Simulation summary

GFN1-xTB (tight binding) gives rhombohedral ordered AlAs0.75Sb0.25 (space group R3m) (-2% equibiaxial strain in (0001)) an energy relative to the unstrained cell of 7.340 meV/atom and a mean in-plane stress, positive in tension of -2.696 GPa.
Stillinger-Weber (force field) predicts that rhombohedral Cd3ZnS3Se (space group R3m) (+0.8% equibiaxial strain in (10-10)) has an energy relative to the unstrained cell of 1.243 meV/atom and a mean in-plane stress, positive in tension of 1.027 GPa.
EAM (force field) gives tetragonal Fe2Co2PtNi (space group P4mm) (+3.6% equibiaxial strain in (001)) an energy relative to the unstrained cell of 14.85 meV/atom and a mean in-plane stress, positive in tension of 5.743 GPa.
MACE-MPA-0 (machine-learned potential) predicts that cubic Li3TlTe3 (space group Pm-3m) (+1% equibiaxial strain in (111), other strain components zero) has an energy relative to the unstrained cell of 1.234 meV/atom and a mean in-plane stress, positive in tension of 0.607 GPa.
PBE+D3(BJ) gives trigonal ordered SnS1.5Se0.5 (space group P3m1) (+1% equibiaxial strain in (0001)) an energy relative to the unstrained cell of 1.784 meV/atom and a mean in-plane stress, positive in tension of 1.330 GPa.
MACE-MPA-0 (machine-learned potential) predicts that tetragonal KBa4Sb3O (space group I4/mcm) (+2% axial strain along [001] at fixed cross-section) has an energy relative to the unstrained cell of 2.172 meV/atom and a uniaxial stress, positive in tension of 0.941 GPa.
MACE-MPA-0 (machine-learned potential) gives tetragonal SrCaHfIrO6 (space group I-4) (uniaxial strain ε = +2.25% along [100]) an energy relative to the unstrained cell of 2.952 meV/atom and a uniaxial stress, positive in tension of 3.316 GPa.
revPBE gives orthorhombic Zn3S2Se (space group Imm2) (-3% equibiaxial strain in (010), other strain components zero) an energy relative to the unstrained cell of 19.17 meV/atom and a mean in-plane stress, positive in tension of -5.041 GPa.
PET-OMat-S (machine-learned potential) gives tetragonal TiSi2C3 (space group I-4m2) (-1% equibiaxial strain in (001)) an energy relative to the unstrained cell of 2.327 meV/atom and a mean in-plane stress, positive in tension of -3.310 GPa.
r2SCAN predicts that monoclinic HfWO4 (space group P2_1) (uniaxial strain ε = +1.2% along [100]) has an energy relative to the unstrained cell of 1.183 meV/atom and a uniaxial stress, positive in tension of 3.213 GPa.
SevenNet-0 (machine-learned potential) predicts that orthorhombic ordered Sc0.75In0.25N (space group Cmmm) (uniaxial strain ε = +2% along [001]) has an energy relative to the unstrained cell of 3.645 meV/atom and a uniaxial stress, positive in tension of 4.926 GPa.
PBEsol predicts that BaSrTi2O6 (space group P4/mmm) (-1.5% biaxial strain in the (001) plane) has an energy relative to the unstrained cell of 7.110 meV/atom and a mean in-plane stress, positive in tension of -6.068 GPa.
PW91 gives a 2D form of ordered Sn0.5Ge0.5Se (ε_biax = +1.2% in plane) an energy relative to the unstrained cell of 1.902 meV/atom and a mean in-plane stress, positive in tension of 0.557 N/m.
PET-OMat-S (machine-learned potential) gives trigonal Te (space group P3221) (+1.6% uniaxial strain along [11-20], other dimensions held) (remark: doubtful: it relaxed to a cell whose proportions differ from the given one's by over 8%) an energy relative to the unstrained cell of 0.775 meV/atom and a uniaxial stress, positive in tension of 0.407 GPa.
LAK predicts that trigonal HgCd2S2Se (space group P3m1) (-2.4% equibiaxial strain in (0001)) has an energy relative to the unstrained cell of 9.372 meV/atom and a mean in-plane stress, positive in tension of -2.167 GPa.
CHGNet 0.3.0 (machine-learned potential) gives orthorhombic SrAg2Hg (space group Cmcm) (uniaxial strain ε = +2.4% along [001]) an energy relative to the unstrained cell of 0.872 meV/atom and a uniaxial stress, positive in tension of 0.458 GPa.
PBE predicts that orthorhombic ZrSi2O6 (space group C222) ([001]–[100] shear strain: +1.5%) has an energy relative to the unstrained cell of 0.208 meV/atom and a shear stress of 0.279 GPa.
MACE-MPA-0 (machine-learned potential) predicts that trigonal MgMn5S3Se3 (space group P3m1) (-1.5% equibiaxial strain in (10-10)) has an energy relative to the unstrained cell of 1.888 meV/atom and a mean in-plane stress, positive in tension of -0.815 GPa.
vdW-DF-cx predicts that hexagonal WSSe (space group P-6m2) (-2% equibiaxial strain in (0001)) has an energy relative to the unstrained cell of 13.47 meV/atom and a mean in-plane stress, positive in tension of -5.890 GPa.
PBE gives monoclinic ordered Sn0.5Ge0.5Te (space group Cm) (+0.75% equibiaxial strain in (001)) an energy relative to the unstrained cell of 0.517 meV/atom and a mean in-plane stress, positive in tension of 0.353 GPa.
MACE-MPA-0 (machine-learned potential) predicts that orthorhombic barium chloride (space group Pnma) (-2.25% equibiaxial strain in (100), other strain components zero) has an energy relative to the unstrained cell of 6.403 meV/atom and a mean in-plane stress, positive in tension of -1.593 GPa.
PBEsol gives rhombohedral ordered In0.6Ga0.4Sb (space group R3m) (+1.5% equibiaxial strain in (0001), other strain components zero) an energy relative to the unstrained cell of 4.592 meV/atom and a mean in-plane stress, positive in tension of 1.510 GPa.
PBEsol gives tetragonal InGa2N3 (space group I-4m2) (+2% equibiaxial strain in (001)) an energy relative to the unstrained cell of 6.232 meV/atom and a mean in-plane stress, positive in tension of 3.888 GPa.
PET-OMAD-S (machine-learned potential) gives MoB (space group I41/amd) (+3% biaxial strain in the (100) plane) an energy relative to the unstrained cell of 27.91 meV/atom and a mean in-plane stress, positive in tension of 13.99 GPa.
CHGNet 0.3.0 (machine-learned potential) gives MgZrTiO5 (space group Amm2) (+1.5% shear strain between [100] and [010]) an energy relative to the unstrained cell of 0.500 meV/atom and a shear stress of 0.829 GPa.
CHGNet 0.3.0 (machine-learned potential) predicts that monoclinic ordered Ge0.25Si0.75O2 (space group P2/m) (+2% equibiaxial strain in (010)) has an energy relative to the unstrained cell of 7.960 meV/atom and a mean in-plane stress, positive in tension of 7.391 GPa.
PBEsol gives trigonal lanthanum yttrium oxide (space group P-3m1) (+3% equibiaxial strain in (0001)) an energy relative to the unstrained cell of 18.91 meV/atom and a mean in-plane stress, positive in tension of 6.742 GPa.
PET-OMAD-S (machine-learned potential) gives monoclinic ordered Ge1.5Si1.5N4 (space group Cc) (+2.4% equibiaxial strain in (001), other strain components zero) an energy relative to the unstrained cell of 18.50 meV/atom and a mean in-plane stress, positive in tension of 10.38 GPa.
RPBE predicts that GeSiS4 (space group I-4) (+1.2% uniaxial strain along [110]) has an energy relative to the unstrained cell of 0.096 meV/atom and a uniaxial stress, positive in tension of 0.275 GPa.
PET-OMat-S (machine-learned potential) predicts that GaAlN2 (space group P3m1) (-2.4% biaxial strain in the (0001) plane) has an energy relative to the unstrained cell of 18.32 meV/atom and a mean in-plane stress, positive in tension of -11.34 GPa.
PBEsol predicts that tetragonal Zn4GeSiO8 (space group I-4) (+4.5% axial strain along [100] at fixed cross-section) has an energy relative to the unstrained cell of 11.46 meV/atom and a uniaxial stress, positive in tension of 7.415 GPa.
PET-OMAD-S (machine-learned potential) predicts that monoclinic CoAl7 (space group P2/m) (+1.5% equibiaxial strain in (001)) has an energy relative to the unstrained cell of 3.329 meV/atom and a mean in-plane stress, positive in tension of 2.292 GPa.